compound & system & theory & remark & change in E$_{ads}$ with respect to the pristine surface (positive = less strongly bound) [eV] \\
\hline
CH$_{3}$O/Mo(110) with 2.3 EtCp nm⁻² preadsorbed & in-plane cell area 1.75 nm² & r2SCAN+rVV10//rev-vdW-DF2 & the same calculation in rev-vdW-DF2 missed its lab check on clean surfaces; the clean surface's cell may differ in width & 0.43 \\
SiH$_{2}$I* on Si-terminated Mo$_{3}$Si(110) precovered by N(CH$_{3}$)$_{2}$* at 3.7 nm⁻² & in-plane cell area 1.35 nm² & RPBE//rev-vdW-DF2 & the same calculation in rev-vdW-DF2 missed its lab check on clean surfaces; an adsorbed state may be short-lived; the search may have missed a lower arrangement of the layer & 0.43 \\